cubic TaZn₃ (Pm3̄m, no. 221); r²SCAN; E_f -0.11 eV atom⁻¹
hexagonal Zr₅Pb₃Sb (P6₃/mcm, no. 193); GGA-PBEsol; crystal density 9.87 g/cc; density of states at the Fermi energy 0.43 per eV per atom
monoclinic MgBe₂F₆ (C2, no. 5); r²SCAN; crystal density 2.26 g/cc; formation energy with respect to competing phases 65 meV per atom; cohesive energy 5.17 eV atom⁻¹
tetragonal BaSb₂Te₄ (P4/mmm, no. 123); r2SCAN+rVV10; E_f -0.40 eV atom⁻¹